r2SCAN molecular dynamics predicts that a recoiling Al atom in Al2O3 (corundum structure, bonded to 6 O, 190-atom cell at 0 K, kicked about 3° off [10-10], 37° from pointing at a bonded neighbour, on a line that passes 0.6 Å from the Al atom 2.7 Å ahead, one trajectory after a recoil of 88.7 eV) has a kinetic energy of the struck atom (at 36.94 fs) of 0.56 eV, a kinetic energy of the struck atom (at 55.06 fs) of 1.31 eV, a kinetic energy of the struck atom (at 80.71 fs) of 0.74 eV, a kinetic energy of the struck atom (at 120.88 fs) of 0.57 eV, a kinetic energy of the struck atom (at 183.01 fs) of 0.37 eV and a kinetic energy of the struck atom (at 272.68 fs) of 0.11 eV.